DFT results

At the HSE06 level, the (100) facet of calcium cobalt nickel germanide CaCoNiGe2 (space group I-4m2) (4.0 Å thick film) shows a theoretical band gap of 0.00 eV.
At the MS-PBEl level, the point defect S_{Se} (site 1 of 4) in Sc2GeSe4 (space group R3m) (1-in-16 replacement) (remark: doubtful: it includes the strain energy of another functional's geometry) shows a substitution energy of 0.14 eV.